| Compound | Space group | System | Method | Result |
|---|---|---|---|---|
| Pb2GeO4 | I4/mmm | keeping the Ca2GeO4 lattice | DD-RSH-CAM | calculated direct band gap 3.448 eV; median photon energy hν for optical transitions 7.822 eV |
| C16H12O2 | P21 | - | LDA | calculated direct band gap 2.871 eV |